formula, system, method, result
gaseous MoF, name: molybdenum monofluoride, ωB97M-V//ωB97X-D3(BJ), Mo 5s share of the orbital emptied by vertical ionization 62 %; Mo 4d share of the orbital emptied by vertical ionization 30 %; share of the orbital emptied by vertical ionization that lies outside the free atoms' occupied shells 6 %; root-mean-square radius of the orbital emptied by vertical ionization 1.7 Å
gaseous Mo(PMe3)2, name: bis(trimethylphosphine)molybdenum, ωB97M-V//ωB97X-D3(BJ), Mo 5s share of the orbital emptied by vertical ionization 54 %; Mo 4d share of the orbital emptied by vertical ionization 42 %; root-mean-square radius of the orbital emptied by vertical ionization 2.1 Å